| Compound | Symmetry | System | Functional | Result |
|---|---|---|---|---|
| Sn<sub>2</sub>SSe | No. 166 | - | SevenNet-0 (machine-learned potential) | ΔE<sub>f</sub> -0.42 eV atom⁻¹ |
| lead(II) iodide (PbI<sub>2</sub>) | - | 2D sheet, two layers, turned 180°, I over a deeper I | r²SCAN+D3(BJ) | theoretical direct band gap 2.903 eV |